molybdenum dinitride (MoN2) (No. 194), vanadium-for-molybdenum substitution, site fraction 1/8 | PBEsol | length of lattice vector a: 2.878 Å | lattice constant c: 7.686 Å | average of the 6 shortest interatomic distances from the doping site: 2.034 Å | ΔV_atom/V_atom: -1.344 %
Al5As6Ga (No. 157), (10-10)-oriented surface, t_film = 18.2 Å | r2SCAN+D3(BJ)-ATM | E_vac − E_CBM: 3.86 eV
Na2NbO6Ta (No. 148) | PBE | length of lattice vector a: 5.546 Å | lattice constant c: 13.72 Å
Ba2Cu3O8Y (No. 123), neutral copper-site vacancy (V_Cu) (6-fold site), cell size N_atoms = 28 | LDA | near-Fermi-level density of states (DOS, window half-width ≈ 0.4 eV): 0.687 states/eV per atom
As2CCa3V (No. 187), antimony-for-vanadium substitution (Sb_V), site fraction 1/4 | PBEsol | length of lattice vector a: 3.776 Å | lattice constant c: 12.71 Å | average of the 3 shortest interatomic distances from the doping site: 2.533 Å | ΔV_atom/V_atom: 3.674 %
diamond cubic elemental silicon (No. 227), (0 0 1)-oriented surface, slab thickness 17.8 Å, H-passivated | PBE | ionisation energy: 4.86 eV
tetragonal TlInSe2 (I4/mcm), (101) surface, 7.8 Å film | PBE | ionisation energy: 4.90 eV
CdTe2Zn (No. 156) | r²SCAN | length of lattice vector a: 4.465 Å | lattice constant c: 22.14 Å
CrSi2-type tantalum digermanide, (0001)-oriented surface, t_film = 9.0 Å | PBEsol | near-Fermi-level density of states (DOS, window half-width ≈ 0.2 eV): 0.682 states/eV per atom
AlGeSr (No. 187), (11-20)-oriented surface, t_film = 10.7 Å | PBEsol | workfunction: 3.79 eV
L10 AuPd (No. 123), (1 1 0)-oriented surface, t_film = 6.0 Å | LDA | workfunction: 5.76 eV
C3HfTa2 (No. 71), (0 0 1)-oriented surface, t_film = 19.2 Å | PBEsol | near-Fermi-level density of states (DOS, window half-width ≈ 0.2 eV): 0.284 states/eV per atom
alpha-titanous chloride, 2D sheet, layer count 2 | LDA | near-Fermi-level density of states (DOS, window half-width ≈ 0.2 eV): 0.802 states/eV per atom | spin polarization ratio near the Fermi energy: 99.88 % | maximum atom-resolved spin moment: 1.034 μB
Bi2Te2S (R3m), sheet, 1 layer | LDA (remark: doubtful) | ionisation energy: 4.70 eV
L11 CoPt (No. 166), (11-20)-oriented surface, t_film = 9.3 Å | PBEsol | total magnetic moment per atom: 1.12 μB per atom
GaIn3Se4, 2D sheet | AM05 (remark: doubtful) | ionisation energy: 5.91 eV